First-principles data

Calculations on MgZr4Cu (space group P4/mmm) with PBEsol yield a compression modulus of 83 GPa.

With PBEsol, we obtain for Al2PtRh (space group P4/mmm, No. 123) a ρ_calc of 10.66 g/cc, a ⟨dNN⟩ of 2.627 Å, a cell parameter a of 4.040 Å, a length of lattice vector c of 3.359 Å and a mean Pt-site bond distance (CN = 8) of 2.627 Å.

Calculations on FeHf3Rh2 (space group P4/mmm, No. 123) with OFR2 yield a density of electronic states g(E) within roughly 0.2 eV on either side of the Fermi level of 0.705 states/eV per atom, a near-EF spin polarization of 21.24 % and a largest on-site spin moment of 1.191 μ_B.

With r2SCAN, we obtain for Pb2SnCdSe4 (space group Pm) (on the lattice of Pb2SnZnSe4) a theoretical minimum vertical band gap of 1.697 eV.

Calculations on MoN (molybdenum mononitride) (space group P6_3/mmc, No. 194) (+1.5% uniaxial deformation along [0001]) with MS2 yield a density of electronic states g(E) within roughly 0.2 eV on either side of the Fermi level of 0.352 states/eV per atom, a strain energy per atom of 4.584 meV atom⁻¹ and an applied uniaxial stress (σ > 0 for tension) of 10.05 GPa.

Calculations on Cs2H5KOZr (space group I4mm, No. 107) with evGW0@PBEsol yield a theoretical minimum vertical band gap of 5.263 eV.

With LDA, we obtain for HSn (space group P-3m1, No. 164) a theoretical electronic band gap of 0.00 eV.

With DSH, we obtain for NOClF4 (space group I4cm) (at 3 GPa) a theoretical minimum vertical band gap of 6.552 eV.